HSE06 predicts that Ti3AgS6 (R-3) has a DOS within ~0.2 eV of E_F of 0.341 states/eV per atom.

PBEsol predicts that a Sb substitutional on Te (Sb_Te) in Pb₂SeTe (Pmn2₁) (site fraction 1/8) has a length of lattice vector a of 4.442 Å, a lattice parameter b of 12.57 Å, a c-axis length of 4.410 Å, a doped-site bond distance d_avg, averaged over the 6 nearest neighbours of 3.109 Å and a volume change per atom of -0.795 %.